Computed values

We ran HISS on TaMoCo5Al (#38) and found that its calculated band gap is 0.0 eV. We ran r2SCAN+D3(BJ) on an isolated sheet of Sn3S4Se2 (#12) (2-layer slab) and found that its calculated band gap is 1.3 eV. We ran WC on Ca2YGa6 (P6/mmm) and found that its calculated band gap is 0.0 eV. We ran HSEsol on an isolated sheet of WMoO6 (#6) (2-layer slab) and found that its calculated band gap is 1.9 eV. We ran HSE06+D3(BJ) on a sheet of Zr3TiSe2Te6 (P2/m) (2 layers) and found that its calculated band gap is 0.0 eV. We ran HISS on Sc3CuO(110) surface (#63) (film 6.3 angstroms in thickness) and found that its calculated band gap is 0.0 eV. When Mo7WCr (#42) is calculated with HSE06 hybrid DFT, the calculated band gap is 0.0 eV. When In3Te(110) surface (#123) (film 5.6 angstroms in thickness) is calculated with HSE03, the calculated band gap is 0.0 eV. We ran r2SCAN meta-GGA on Ru4CuAl5 (P4/m) and found that its calculated band gap is 0.0 eV. When ThP2S6(101) surface (#84) (film 11.3 angstroms in thickness) is calculated with HISS, the calculated band gap is 3.4 eV. We ran HSE06 hybrid DFT on Ti4BiN2S(11-20) surface (#187) (film 8.0 angstroms in thickness) and found that its calculated band gap is 0.0 eV. We ran GGA-PBEsol on the (11-20) surface of Ca2Cu2AsSb (P-6m2) (4.3 Å film) and found that its calculated band gap is 0.8 eV. When an isolated sheet of ZrTi2Sn2Se10 (#12) (layer count 1) is calculated with DFT-LDA (remark: doubtful: the gap is so narrow that the bands may be crossed or inverted), the calculated band gap is 0.1 eV. When TiAuAl (F-43m) is calculated with DFT-LDA, the calculated band gap is 0.7 eV. When Ru3RhCo5 (Fmm2) is calculated with GGA-PBEsol, the calculated band gap is 0.0 eV. We ran HSEsol on HfZrAuAg(110) surface (#99) (film 7.3 angstroms in thickness) and found that its calculated band gap is 0.0 eV.